We ran ωB97X-D3(BJ) on gaseous SnF4(NH3)⁻ (doublet, anion of: amminetetrafluorotin) and found that its shortest distance from the central tin atom to a ligand fluorine atom is 1.977 Å, its longest centre–ligand distance r_max(Sn–F) is 2.034 Å, its distance between Sn and N is 2.491 Å, its smallest ∠(F–Sn–F) is 91 °, its widest angle at tin between two Sn–F bonds is 157 ° and its narrowest F–Sn–N angle is 75 °. We ran ωB97X-D3(BJ) on gaseous SnF3Br⁻ (doublet, anion of: bromotrifluorotin) and found that its shortest distance from the central tin atom to a ligand fluorine atom is 1.953 Å, its longest centre–ligand distance r_max(Sn–F) is 1.996 Å, its distance between Sn and Br is 2.691 Å, its narrowest Br–Sn–F angle is 99 °, its widest Br–Sn–F angle is 157 ° and its smallest ∠(F–Sn–F) is 96 °. We ran ωB97X-D3(BJ) on gaseous SnF4(py)⁻ (doublet, anion of: tetrafluoro(pyridine)tin) and found that its shortest distance from the central tin atom to a ligand fluorine atom is 1.958 Å, its longest centre–ligand distance r_max(Sn–F) is 2.046 Å, its distance between Sn and N is 2.560 Å, its smallest ∠(F–Sn–F) is 91 °, its widest angle at tin between two Sn–F bonds is 158 ° and its narrowest F–Sn–N angle is 78 °.